Compound  Case  Method  Remark  Result
oxygen vacancy with 2 incorporated hydrogen atoms near the interface of amorphous Al2O3 on amorphous InGaZn4O7  within non-crystalline InGaZn4O7, 6.4 Å from interface no. 1  HSE06 hybrid DFT  one site in one model; the passivant doesn't stay bonded at the defect  net spin magnetic moment in charge state +4 0.00 Bohr magnetons
SiO2 on (110) silicon  Si dangling bond (backed by three Si, a centre of the Pb family) with added F near the interface, 0.8 Å from interface 2 on the Si side  HSE06 hybrid DFT  one site in one model  net spin magnetic moment in charge state 0 0.00 Bohr magnetons; distance from the F atom to its nearest bonded neighbor, Si, in the 0 charge state 1.602 Å; IAO charge of the F atom, charge state 0 -0.53 e
lone Ne atom on a substrate-free monolayer of hexagonal BN with one vacant N site  through-sheet diffusion saddle point, relaxed defect differs above and below, one side chosen as upper  HSE06-D3(BJ) on r2SCAN+rVV10 geometries  -  net spin moment 1 Bohr magnetons; calculated electronic bandgap at the Gamma point (periodic sheet, 71 atoms) 3.01 eV
N in place of O with additional F near the interface of amorphous SiO2 atop amorphous InGaZnO4 in model 2  within non-crystalline InGaZnO4, 6.4 Å from interface no. 1  HSE06 hybrid DFT  one site in one model  net spin magnetic moment in charge state +1 1 Bohr magnetons; largest Hirshfeld atomic magnetic moment, on N, in charge state +1 0.65 Bohr magnetons
an O vacancy near the interface of HfO2/SiO2 on Si(001)  0.1 Å into the amorphous SiO2 from interface 1, the upper (001) face of Si against SiO2, at a site bonded to 2 Si  HSE06 hybrid DFT  one site in one model  net spin magnetic moment in charge state -2 0.00 Bohr magnetons; R_min(Si-Si) across the vacancy (charge -2) 3.98 Å
O vacancy with added Cl near the interface of orthorhombic Hf0.5Zr0.5O2(100) on amorphous SiO2  in orthorhombic Hf0.5Zr0.5O2, 0.7 Å from interface 1  HSE06 hybrid DFT  one site in one model  net spin magnetic moment in charge state +1 0.00 Bohr magnetons; distance from the Cl atom to its nearest bonded neighbor, Zr, in the +1 charge state 2.402 Å; IAO charge of the Cl atom, charge state +1 -0.15 e
silicon dangling bond (three carbon neighbors) with added fluorine near the interface between SiO2 and the (11-20) face of 4H-SiC  d = 0.8 Å into 4H-SiC from interface 1  HSE06 hybrid DFT  one site in one model  net spin magnetic moment in charge state +1 1 Bohr magnetons; distance from the F atom to its nearest bonded neighbor, Si, in the +1 charge state 1.582 Å; IAO charge of the F atom, charge state +1 -0.51 e; largest Hirshfeld atomic magnetic moment, on C, in charge state +1 0.53 Bohr magnetons
H interstitial near the amorphous Al2O3/amorphous In3GaZn2O8 interface  host a-Al2O3, depth from interface 1: 2.3 Å, bonded neighbors: 1 O at q = +1, 1 Ga and 1 In at q = -1  HSE06 hybrid DFT  one site in one model; its depth differs with its charge  net spin magnetic moment in charge state -1 0.00 Bohr magnetons; distance from the H atom to its nearest bonded neighbor, In, in the -1 charge state 1.694 Å; IAO charge of the H atom, charge state -1 -0.16 e
Ga vacancy near the interface of Al2O3 on GaN(0001)  4.2 Å into the GaN from interface 2 (N-face (000-1) GaN against Al2O3), site bonded to 4 N  HSE06 hybrid DFT  one site in one model; the defect moves or rebonds away from this site  net spin magnetic moment in charge state +2 1 Bohr magnetons; R_min(N-N) across the vacancy (charge +2) 1.43 Å; largest Hirshfeld atomic magnetic moment, on N, in charge state +2 0.59 Bohr magnetons
As dangling bond (backed by one As, one Ga and one In) with added F near the interface of Al2O3 on As-terminated In0.5Ga0.5As(001)  depth 0.9 Å in the In0.5Ga0.5As, upper As-terminated (001) face against Al2O3, interface 1  HSE06 hybrid DFT  one site in one model; the passivant doesn't stay bonded at the defect; the defect moves or rebonds away from this site  net spin magnetic moment in charge state -2 0.00 Bohr magnetons; distance from the F atom to its nearest bonded neighbor, Al, in the -2 charge state 1.678 Å; IAO charge of the F atom, charge state -2 -0.57 e
an N vacancy near the interface of Si3N4 on the polar faces of GaN  5.3 Å into the amorphous Si3N4 from interface 2, the N face, (000-1), of GaN against Si3N4, at a site bonded to 3 Si  HSE06 hybrid DFT  one site in one model; the defect moves or rebonds away from this site  net spin magnetic moment in charge state +1 0.00 Bohr magnetons; R_min(Si-Si) across the vacancy (charge +1) 2.38 Å
near-interface Mg_Ga plus H in an a-Al2O3/a-InGaZnO4 stack  within non-crystalline InGaZnO4, 2.3 Å from interface no. 1  HSE06 hybrid DFT  one site in one model  net spin magnetic moment in charge state +2 0.00 Bohr magnetons
an O vacancy with added H near the interface of amorphous HfO2 on amorphous In2O3  1.0 Å into the amorphous HfO2 from interface 1  HSE06 hybrid DFT  one site in one model  net spin magnetic moment in charge state +1 0.00 Bohr magnetons; distance from the H atom to its nearest bonded neighbor, In, in the +1 charge state 2.007 Å; IAO charge of the H atom, charge state +1 -0.28 e
Sn on S's site in free-standing monolayer PdS2 (pentagonal)  -  HSE06 hybrid DFT  such sites, shapes and spins missed their lab check  total spin moment, charge state +1 1 Bohr magnetons; nearest-neighbour Sn–S distance in charge state +1 2.34 Å; Bader net charge on tin in charge state +1 1.11 e; total spin moment, charge state 0 0.0 Bohr magnetons; nearest-neighbour Sn–S distance in charge state 0 2.37 Å; Bader net charge on tin in charge state 0 1.10 e
an O vacancy with added F near the interface of HfO2 on Si(001)  0.3 Å into the amorphous HfO2 from interface 1, the upper (001) face of Si against HfO2  HSE06 hybrid DFT  one site in one model  net spin magnetic moment in charge state -1 0.00 Bohr magnetons; distance from the F atom to its nearest bonded neighbor, Si, in the -1 charge state 1.642 Å; IAO charge of the F atom, charge state -1 -0.53 e
Al_B–V_N complex in free-standing monolayer h-BN  -  HSE06 hybrid DFT  such sites, shapes and spins missed their lab check  total spin moment, charge state +1 0.0 Bohr magnetons; nearest-neighbour Al–N distance in charge state +1 1.74 Å; total spin moment, charge state 0 1 Bohr magnetons; nearest-neighbour Al–N distance in charge state 0 1.79 Å; Bader net charge on aluminum in charge state 0 2.28 e; total spin moment, charge state -1 0.0 Bohr magnetons